Task: estimate the transition-state theory on HSE06-D3(BJ)//r2SCAN+rVV10 with a CCSD(T) cluster correction result for the etch step (*O)3SiF + CH3F(g) → (*O)2SiF2 + *OCH3 (CH3F breaking the Si-O back bond) on amorphous SiO₂ with a surface OH concentration of 4.1 × 10¹⁴ cm⁻² (site: Si, initial bonds: F 1.58 Å, O 1.60 Å, O 1.61 Å, O 1.63 Å, bond broken: 1.63 Å, cell area: 1.45 nm²) (remark: r2SCAN+rVV10 missed its lab check on barriers; one patch of a glass that a learned potential made; one site of one small amorphous model; the reference surface relaxed to a lower form; the surface is metastable, as it has a lower form).
Answer: log10 of the rate of crossing the barrier in s⁻¹ (from the gas at 1 Torr, per free site, 25 °C) -39.1, log10 of the rate of crossing the barrier in s⁻¹ (from the gas at 1 Torr, per free site, 250 °C) -21.4, log10 of the rate of crossing the barrier in s⁻¹ (from the gas at 1 Torr, per free site, 600 °C) -11.7, log10 of the rate constant of crossing the barrier in s⁻¹ (from the adsorbed state, 25 °C) -34.8, log10 of the rate constant of crossing the barrier in s⁻¹ (from the adsorbed state, 250 °C) -14.9 and log10 of the rate constant of crossing the barrier in s⁻¹ (from the adsorbed state, 600 °C) -4.2

Q: What does transition-state theory on r2SCAN+rVV10 give for the etch step (*Si)SiH2(OH) + HF(g) → *SiH + SiH2F(OH)(g) (HF breaking the last Si-Si back bond) on Si(111):H with one H per top Si (1.15 nm² slab cell) (remark: this method missed its lab check on barriers)?
A: The log10 of the rate of crossing the barrier in s⁻¹ (from the gas at 1 Torr, per free site, 25 °C) is -14.5, the log10 of the rate of crossing the barrier in s⁻¹ (from the gas at 1 Torr, per free site, 250 °C) is -7.2, the log10 of the rate of crossing the barrier in s⁻¹ (from the gas at 1 Torr, per free site, 600 °C) is -3.3, the log10 of the rate constant of crossing the barrier in s⁻¹ (from the adsorbed state, 25 °C) is -11.2, the log10 of the rate constant of crossing the barrier in s⁻¹ (from the adsorbed state, 250 °C) is -1.3 and the log10 of the rate constant of crossing the barrier in s⁻¹ (from the adsorbed state, 600 °C) is 4.0.

Q: What does transition-state theory on RPBE//r2SCAN+rVV10 give for the reaction SiH3Cl(g) → SiH2Cl* + H* (dissociative adsorption) at the two atoms of one dimer (bare Ge and bare Ge) on clean Si(001)-2×1 (2.36 nm² cell) (remark: r2SCAN+rVV10 missed its lab check on barriers)?
A: The log10 of the rate of crossing the barrier in s⁻¹ (from the gas at 1 Torr, per free site, 400 °C) is -3.2, the log10 of the rate of crossing the barrier in s⁻¹ (from the gas at 1 Torr, per free site, 600 °C) is -2.0, the log10 of the rate of crossing the barrier in s⁻¹ (from the gas at 1 Torr, per free site, 800 °C) is -1.2 and the log10 of the rate of crossing the barrier in s⁻¹ (from the gas at 1 Torr, per free site, 1000 °C) is -0.6.